First-principles data

[r2SCAN] Ti₂MoPt in Fm3̄m: reflectance trough wavelength = 690 nm, dip reflectivity R_dip = 56 %
[r2SCAN] IrAgIn₄ in I4/mcm: reflectance trough wavelength = 440 nm, dip reflectivity R_dip = 49 %